Task: estimate the DFT-r2SCAN result for Pt2NiSi in Fmmm.
Answer: shear modulus 64.2 GPa and Young's modulus 176 GPa

Q: What does DFT-r2SCAN give for Ta3Si5P in C2?
A: The shear modulus is 150.2 GPa and the Young's modulus is 358 GPa.

Q: What does DFT-r2SCAN give for Y2Ni2Pb in Cmmm?
A: The shear modulus is 31 GPa and the Young's modulus is 82 GPa.

Task: estimate the DFT-r2SCAN result for CeCrFeB6 in Imm2 (no spin).
Answer: shear modulus 205 GPa and Young's modulus 484 GPa

Task: estimate the DFT-r2SCAN result for PdAuSb4 in P21/c.
Answer: shear modulus 37 GPa and Young's modulus 98 GPa

Q: What does DFT-PBE give for HoNbRu4Ge2 in I41/amd?
A: The shear modulus is 83 GPa and the Young's modulus is 218 GPa.

Task: estimate the DFT-PBE result for TiNb2InB4 in P-6m2.
Answer: shear modulus 147 GPa and Young's modulus 354 GPa

Q: What does DFT-r2SCAN give for LiGe2N3 in Cmc21?
A: The shear modulus is 95 GPa and the Young's modulus is 230 GPa.

Q: What does DFT-r2SCAN give for MoNiSi in Imma?
A: The shear modulus is 148 GPa and the Young's modulus is 375 GPa.

Q: What does r2SCAN+rVV10 give for RbBa4Sb3O in I4/mcm?
A: The shear modulus is 18 GPa and the Young's modulus is 45 GPa.

Q: What does DFT-r2SCAN give for Sr2FeH6 in Fm-3m?
A: The shear modulus is 37.4 GPa and the Young's modulus is 91 GPa.

Task: estimate the DFT-r2SCAN result for GdIr in Cmcm.
Answer: shear modulus 35 GPa and Young's modulus 95 GPa